First-principles data

We ran diffusion Monte Carlo on cohesion (with LDA's fixed nodes, against r2SCAN) on ordered Sr0.25Ca0.75O (Pm-3m) and found that its correction by diffusion Monte Carlo to the cohesive energy is -0.15 eV per atom.